First-principles data

Within PBE, a film with its surfaces parallel to the (001) planes of titanium disilicide (t ≈ 9 Å, outermost Ti atoms replaced with Ta) is found to have a vacuum work function of 4.17 eV.
Within PBE+rVV10L, a sheet of B2CTe [P3m1] (3 layers) (remark: doubtful) is found to have a vacuum work function of 3.06 eV.
A two-dimensional structure of ordered Hf0.5Zr0.5Se0.5S1.5 was studied in PBE, where its calculated energy gap equals 0.88 eV.
the yttrium scandium nitride YSc2N3 [Immm, no. 71] was studied in PET-MAD-S 1.6 (machine-learned potential), where its average volume per atom equals 12.5 Å³ per atom.